Calculated properties

At the GGA-PBEsol level, Pt3Co (I4/mmm) shows a lowest zone-center optical phonon frequency (negative if imaginary) of 108.7 1/cm.